Computed values

Hf0.5Zr0.5O2 (polar orthorhombic Pca2₁) doped with Zn on 3.12% of the cation sublattice and charge-balanced by vacancies on 1.56% of O sites, (001) layer biaxially strained by 0%, one Zr16Hf15ZnO63 quasirandom cell, no configurational averaging
functional: GGA-PBEsol
remark: not checked against measurements
mean static dielectric constant at fixed strain: 24.3
out-of-plane static dielectric constant at fixed strain: 25.6
direction-averaged optical permittivity: 5.29
static dielectric constant along the long a axis at fixed strain: 21.1
static dielectric constant along b at fixed strain: 26.2
polar-axis (c) static dielectric constant, strain-clamped: 25.6

ZrO2 with the monoclinic P21/c structure and 6.25% cationic substitution by Ti, polar-phase (111) in-plane lattice, ε∥ = 0%, this phase in its lowest-energy epitaxial orientation, single quasirandom Zr30Ti2O64 supercell
functional: r²SCAN
remark: not checked against measurements; the monoclinic phase is strongly distorted
mean static dielectric constant at fixed strain: 27.8
εzz(0) at fixed strain, z along the film normal, long axis ≈55° and twofold axis ≈55° from z, z within its acute angle: 23.4
direction-averaged optical permittivity: 4.93
smallest principal component of the clamped static dielectric tensor: 18.0
intermediate principal value of the clamped static dielectric tensor: 26.8
maximum principal static dielectric constant, strain-clamped: 38.7

Lu/Ta co-doped tetragonal Hf0.5Zr0.5O2 (P42/nmc) with 12.5% Lu and 12.5% Ta on the cation sites, zero stress, one Hf12Zr12Lu4Ta4O64 special quasirandom structure (SQS)
functional: HSE
remark: the same calculation in r2SCAN+rVV10 missed its lab check
mean static dielectric constant at fixed strain: 42.4
smallest principal component of the clamped static dielectric tensor: 21.8
intermediate principal value of the clamped static dielectric tensor: 43.9
maximum principal static dielectric constant, strain-clamped: 61.5

P42/nmc-phase Hf0.5Zr0.5O2 whose cation sites are 3.12% Be and whose O sites are 1.56% vacant, the vacancies compensating the dopant, polar-phase (001) in-plane lattice, ε∥ = +2%, this phase in its lowest-energy epitaxial orientation, single quasirandom Zr16Hf15BeO63 supercell
functional: GGA-PBEsol
remark: the same calculation in r2SCAN+rVV10 missed its lab check; the tetragonal cell is distorted, and is tetragonal only on average; functionals disagree widely
mean static dielectric constant at fixed strain: 18.5
static permittivity normal to the film at fixed strain, with its fourfold axis in the film's plane: 19.6
smallest principal component of the clamped static dielectric tensor: 14.6
intermediate principal value of the clamped static dielectric tensor: 20.0
maximum principal static dielectric constant, strain-clamped: 20.9

ZrO2 with the monoclinic P21/c structure and 6.25% cationic substitution by Ce, polar-phase (001) in-plane lattice, ε∥ = 0%, this phase in its lowest-energy epitaxial orientation, single quasirandom Zr30Ce2O64 supercell
functional: GGA-PBEsol
remark: not checked against measurements
mean static dielectric constant at fixed strain: 21.5
static κ normal to the film at fixed strain, long axis out-of-plane, 2-fold axis in-plane: 18.0
direction-averaged optical permittivity: 5.47
smallest principal component of the clamped static dielectric tensor: 17.7
intermediate principal value of the clamped static dielectric tensor: 22.8
maximum principal static dielectric constant, strain-clamped: 24.0

oxygen-deficient tetragonal Hf0.25Zr0.75O2 (P42/nmc), 1.56% of O sites vacant with no charge compensation, zero stress, one Zr24Hf8O63 special quasirandom structure (SQS)
functional: r²SCAN+rVV10
remark: this method missed its lab check
mean static dielectric constant at fixed strain: 53.7
smallest principal component of the clamped static dielectric tensor: 18.1
intermediate principal value of the clamped static dielectric tensor: 69.0
maximum principal static dielectric constant, strain-clamped: 74.0

Ruddlesden-Popper Sr4Ti3O10 with 1 Hf for Ti in 2 formula units, stress-free, space group C2/m, the ideal Ruddlesden-Popper cell's axes a ≤ b, single domain at 0 K and fixed strain
functional: GGA-PBEsol
remark: the same calculation in r2SCAN+rVV10 missed its lab check
average static permittivity ⟨εs⟩: 167
static κ along the a axis: 226
εb(0): 228
static εr along c: 47.7

P42/nmc-phase Hf0.5Zr0.5O2 whose cation sites are 12.5% Ga and whose O sites are 3.12% vacant, the vacancies compensating the dopant, polar-phase (111) in-plane lattice, ε∥ = +2%, this phase in its lowest-energy epitaxial orientation, single quasirandom Hf14Zr14Ga4O62 supercell
functional: DFT-LDA
remark: the same calculation in r2SCAN+rVV10 missed its lab check; the tetragonal cell is distorted, and is tetragonal only on average
mean static dielectric constant at fixed strain: 30.7
static ε^S33 in the film frame, fourfold axis at ~55° to the film normal: 28.7
smallest principal component of the clamped static dielectric tensor: 20.8
intermediate principal value of the clamped static dielectric tensor: 31.2
maximum principal static dielectric constant, strain-clamped: 39.9

P42/nmc-phase HfO2 whose cation sites are 12.5% Pr and whose O sites are 3.12% vacant, the vacancies compensating the dopant, zero stress, one Hf28Pr4O62 special quasirandom structure (SQS)
functional: r²SCAN+rVV10
remark: this method missed its lab check; the tetragonal cell is distorted, and is tetragonal only on average; the cell is held, and may deform if free
mean static dielectric constant at fixed strain: 50.4
smallest principal component of the clamped static dielectric tensor: 23.9
intermediate principal value of the clamped static dielectric tensor: 60.5
maximum principal static dielectric constant, strain-clamped: 66.9

Hf0.75Zr0.25O2 (polar orthorhombic Pca2₁) doped with Ga on 6.25% of the cation sublattice and charge-balanced by vacancies on 1.56% of O sites, zero stress, one Hf23Zr7Ga2O63 special quasirandom structure (SQS)
functional: HSE
mean static dielectric constant at fixed strain: 23.0
static dielectric constant along the long a axis at fixed strain: 19.2
static dielectric constant along b at fixed strain: 23.9
polar-axis (c) static dielectric constant, strain-clamped: 25.7

tetragonal (P42/nmc) Hf0.5Zr0.5O2 with Y on 12.5% of the cation sites and W on 6.25% of the cation sites, stress-free, one quasi-random Hf13Zr13Y4W2O64 cell
functional: HSE
remark: the same calculation in r2SCAN+rVV10 missed its lab check; the tetragonal cell is distorted, and is tetragonal only on average
mean static dielectric constant at fixed strain: 37.8
smallest principal component of the clamped static dielectric tensor: 20.8
intermediate principal value of the clamped static dielectric tensor: 36.2
maximum principal static dielectric constant, strain-clamped: 56.5

monoclinic (P21/c) HfO2 with Gd on 12.5% of the cation sites and Nb on 12.5% of the cation sites, stress-free, one quasi-random Hf24Gd4Nb4O64 cell
functional: GGA-PBEsol
mean static dielectric constant at fixed strain: 20.5
smallest principal component of the clamped static dielectric tensor: 16.4
intermediate principal value of the clamped static dielectric tensor: 21.2
maximum principal static dielectric constant, strain-clamped: 23.8